Computed values

B20 RuSi, (001) plane strained biaxially by -1.5%
functional: r2SCAN meta-GGA
strain energy: 5.977 meV/atom
average in-plane normal stress (+ tensile, − compressive): -5.006 GPa

tetragonal Cd₂SeS (P4̄m2), (001) plane strained biaxially by +0.75%
functional: SevenNet-0 (machine-learned potential)
strain energy: 0.383 meV/atom
average in-plane normal stress (+ tensile, − compressive): 0.290 GPa

beta-Sn3N4 (P63/m), -1.5% uniaxial strain along [0001]
functional: DFT (PBEsol)
strain energy: 2.687 meV/atom
axial stress under uniaxial loading (tensile positive): -3.378 GPa

orthorhombic KFeCl₃ (Pnma), +1.5% biaxial (010) strain at constant perpendicular cell length
functional: MACE-MPA-0 (machine-learned potential)
strain energy: 1.640 meV/atom
average in-plane normal stress (+ tensile, − compressive): 0.682 GPa

Sr3ZrTi2O9 (P4/mmm), +2% biaxial strain in the (110) plane, other dimensions held
functional: rigid-ion Morse (force field)
strain energy: 12.55 meV/atom
average in-plane normal stress (+ tensile, − compressive): 7.394 GPa

Ga5AlP3As3 (Pm), +2.4% biaxial strain in the (010) plane
functional: DFT (PBE)
strain energy: 11.28 meV/atom
average in-plane normal stress (+ tensile, − compressive): 3.449 GPa

beta-Si3N4 (P63/m), +1.2% uniaxial strain along [11-20]
functional: GFN1-xTB (tight binding)
strain energy: 1.189 meV/atom
axial stress under uniaxial loading (tensile positive): 2.816 GPa

tetragonal CdHgO₂ (P4/mmm), +3% biaxial (001) strain at constant perpendicular cell length
functional: PET-OMat-S (machine-learned potential)
strain energy: 17.47 meV/atom
average in-plane normal stress (+ tensile, − compressive): 5.777 GPa

orthorhombic W₂S₃Se (Pmm2), uniaxial strain ∥ [001]: -1%
functional: PBE+D3(BJ)
strain energy: 1.294 meV/atom
axial stress under uniaxial loading (tensile positive): -2.317 GPa

calcite-type GaBO3 (R-3c), +3% biaxial strain in the (0001) plane
functional: MACE-MPA-0 (machine-learned potential)
strain energy: 22.39 meV/atom
average in-plane normal stress (+ tensile, − compressive): 12.69 GPa

monoclinic HfZr₂TiO₈ (Pm), +1% axial strain along [001] at fixed cross-section
functional: DFT (PBEsol)
strain energy: 0.659 meV/atom
axial stress under uniaxial loading (tensile positive): 1.351 GPa

monoclinic YScIn₂N₄ (Cm), (100) plane strained biaxially by -2%
functional: DFT-LDA
strain energy: 13.08 meV/atom
average in-plane normal stress (+ tensile, − compressive): -8.712 GPa

trigonal InAlN₂ (P3m1), uniaxial strain ∥ [0001]: -1%
functional: SevenNet-l3i5 (machine-learned potential)
strain energy: 1.018 meV/atom
axial stress under uniaxial loading (tensile positive): -2.441 GPa

InAlAsBi (Pmm2), -1% biaxial strain in the (100) plane
functional: DFT (PBEsol)
strain energy: 1.835 meV/atom
average in-plane normal stress (+ tensile, − compressive): -0.979 GPa

orthorhombic Pb₃CdSeTe₃ (Pmmm), uniaxial strain ∥ [010]: -1.2%
functional: GFN1-xTB (tight binding)
strain energy: 2.974 meV/atom
axial stress under uniaxial loading (tensile positive): -2.947 GPa

hexagonal Ti₃Al (P6₃/mmc), (0001) plane strained biaxially by -0.75%
functional: EAM (force field)
strain energy: 1.477 meV/atom
average in-plane normal stress (+ tensile, − compressive): -1.879 GPa

Pt2Hg2O7 (Fd-3m), -1% uniaxial strain along [001]
functional: DFT (PBE)
strain energy: 0.745 meV/atom
axial stress under uniaxial loading (tensile positive): -1.742 GPa

orthorhombic WMo (Cmmm), (010) plane strained biaxially by +1.5%
functional: DFT (PBE)
remark: doubtful
strain energy: 9.018 meV/atom

orthorhombic Li₁₂Au₄SO₁₁ (Amm2), uniaxial strain ∥ [010]: +1.5%
functional: PET-MAD-S 1.6 (machine-learned potential)
strain energy: 0.835 meV/atom
axial stress under uniaxial loading (tensile positive): 1.575 GPa

orthorhombic Zr₂TiVC₄ (Pmmm), +3% axial strain along [100] at fixed cross-section
functional: SevenNet-l3i5 (machine-learned potential)
strain energy: 13.45 meV/atom
axial stress under uniaxial loading (tensile positive): 12.10 GPa

trigonal WMoS₂Se₂ (P3m1), (0001) plane strained biaxially by +1.5%
functional: PBE+D3(BJ)
strain energy: 6.257 meV/atom
average in-plane normal stress (+ tensile, − compressive): 3.669 GPa

Pb2ZrTiO6 (P4mm), +1.6% uniaxial strain along [100]
functional: PET-OMat-S (machine-learned potential)
strain energy: 1.686 meV/atom
axial stress under uniaxial loading (tensile positive): 2.432 GPa

BeNi (Pm-3m), +0.8% biaxial strain in the (001) plane
functional: PET-MAD-S 1.6 (machine-learned potential)
strain energy: 1.099 meV/atom
average in-plane normal stress (+ tensile, − compressive): 2.464 GPa

Sr2ZrRuO6 (I4/m), +2% uniaxial strain along [001], other dimensions held
functional: MACE-MPA-0 (machine-learned potential)
strain energy: 4.740 meV/atom
axial stress under uniaxial loading (tensile positive): 5.486 GPa